Crystal  Method  Shortest adatom–Si bond length at the saddle point of the hop with the lowest activation energy [Å]  Height h at the TS of the most favorable hop, above the top atom of the clean surface [Å]  Bader charge at the saddle point of the lowest-barrier hop [e]  abs(μ$_{spin}$) on the adatom (Hirshfeld, easiest-hop saddle) [μ_B]
single Ag adatom on clean Si(100)-p(2×2) with buckled dimers  r²SCAN+rVV10  2.36  1.73  -0.05  0.01